Simulation summary

Al2 As6 Ga3 Sc1 (P31m, trigonal) / r²SCAN / volume per atom 24 Å³ per atom
S1 Se1 W1 (R3m, rhombohedral), nanosheet, 1L nanosheet / PBE+D3(BJ) (remark: doubtful) / conduction band minimum below the vacuum level 3.2 eV
Cl3 Cs2 Hg1 I3 Pd1 (Fmm2, orthorhombic) / PW91 (remark: doubtful: the cell and its end members may not have kept one structure) / mixing energy relative to Cs2PdHgCl6 and Cs2PdHgI6 in the I4/mmm structure 18.93 meV per atom
vanadium dioxide(R), (001) face, 4.3 Å thick / GGA-PBE / vacuum work function 4.9 eV; vs expt.: VO2 (P21/c): work function = 4.81 eV
NiCuZn2 (Pmmm) / GGA-PBEsol / bulk elastic modulus 153 GPa
(001) face-centered cubic palladium surface, 9.8 Å thick / EAM (force field) / surface energy σ 1.6 J m-2; vs expt.: Pd (fcc, Fm-3m): mean surface energy = 2.1 J/m²
(110) C3 Nb1 Ta1 Ti1 surface (I4mm, tetragonal), 4.4 Å thick / GGA-PBE / vacuum work function 3.4 eV
Janus SnSSe (P3m1, trigonal), nanosheet, number of layers: 3 / PBE+D3(BJ) / average nearest-neighbor distance 2.639 angstrom / distance between the outermost atomic planes 14.92 angstrom / average interlayer spacing 5.921 angstrom